Simulation summary

Formula & Symmetry & System & Theory & Remark & Result \\
\hline
CaY$_{2}$O$_{4}$ & Cmcm & Li$_{\mathrm{Ca}}$ & r²SCAN with HSE06 band edges & - & ZPL (e⁻ capture at q = 0) 3.86 eV; reorganisation energy λ for electron capture by a centre of charge 0 1.27 eV; avg. phonon energy (e⁻ capture at q = 0) 47 meV; Huang–Rhys factor S (lower bound, electron capture, q = 0) 27.3; classical energy barrier to non-radiative electron capture by the defect in charge state 0 1.31 eV; PL band maximum ħω_max for radiative capture of a CBM electron in charge state 0 2.58 eV \\
CsHSi$_{2}$O$_{5}$ & Pnma & (001) slab, terminated by half a layer of H over Cs & DFT (r2SCAN) & - & E$_{surf}$ 0.36 J/m2 \\
CdGa$_{4}$Sb$_{4}$Se & R3m & self-localized electron & r²SCAN+rVV10 & no self-trapped carrier was found & stabilisation energy of the self-trapped state 0.00 eV \\
AgAlSiSe$_{4}$ & I$\bar{4}$ & Sr$_{\mathrm{Ag}}$ & r²SCAN+rVV10 with HSE06 band edges & - & number of unpaired spins in charge state +1 0.00; number of unpaired spins in charge state 0 1; number of unpaired spins in charge state -1 0.00 \\
MnSnF$_{4}$ & P$\bar{1}$ & (001) slab, terminated by Sn over 2 F, from the bulk band edges & hybrid DFT (HSE06) & - & electron affinity χ 1.99 eV \\
Sc2S3 & Fddd & S migration by the vacancy mechanism, charge: -2, path: the easiest & HSE06 on a learned potential's paths & - & migration barrier E$_{m}$ 1.65 eV \\
epsilon-Ag3Sn & Pmmn & (010) surface, ending in half a plane of Ag over AgSn & DFT (r2SCAN) & - & outward shift δz of outer Ag atoms with respect to mid-slab -0.31 Å \\
α-CaF$_{2}$ & - & (F$_{\mathrm{i}}$–F$_{\mathrm{i}}$) defect complex & hybrid DFT (HSE06) & the host may rearrange around F_i(+1) & E$_{b}$ for (F$_{\mathrm{i}}$-F$_{\mathrm{i}}$)$^{1+}$ formed from F$_{\mathrm{i}}^{0}$ + F$_{\mathrm{i}}^{1+}$ (positive = bound) 0.40 eV \\
rutile-like CoC$_{4}$N$_{6}$ & - & (100) slab, terminated by N (out of 3 N) over half a layer of C, 2 N (out of 3 N) and Co & DFT (r2SCAN) & - & occupied surface-state energy relative to the VBM 0.21 eV; mean in-plane tensile surface stress 0.2 N/m \\
LiCl & - & neutral V$_{\mathrm{Cl}}$, rock-salt, neutral, unpaired electrons: 1 & hybrid DFT (HSE06) & this method missed its lab check & formation energy referenced to half an isolated Cl$_{2}$ molecule 4.73 eV \\
rock-salt MgO & - & V$_{\mathrm{O}}$, growth conditions most conducive to defect formation & r²SCAN with HSE06 band edges & further charges may be stable & defect formation enthalpy with the Fermi energy at midgap 0.78 eV \\
layered monoclinic GeSe$_{2}$ & - & Se$_{\mathrm{Ge}}$, 4e (0.16, 0.5, 0.3), under optimal growth conditions for forming this defect & r²SCAN+rVV10 with HSE06 band edges & further charges may be stable & defect formation energy ΔH$_{D}$,q (q = +2, E$_{F}$ = E$_{V}$) 0.39 eV; defect formation energy ΔH$_{D}$,q (q = +1, E$_{F}$ = E$_{V}$) 0.95 eV; defect formation energy ΔH$_{D}$,q (q = 0, E$_{F}$ = E$_{V}$) 1.36 eV; defect formation energy ΔH$_{D}$,q (q = -1, E$_{F}$ = E$_{V}$) 3.20 eV; defect formation energy ΔH$_{D}$,q (q = -2, E$_{F}$ = E$_{V}$) 4.93 eV \\